DFT results

At the DFT (PBEsol) level, ZnSiS3 [Cc] shows a calculated direct gap Eg,dir of 2.486 eV.
At the SCAN level, bcc tantalum shows a near-Fermi-level density of states (DOS, window half-width ≈ 0.2 eV) of 1.281 states/eV per atom and an average band velocity magnitude at EF of 6.338 10⁵ m/s.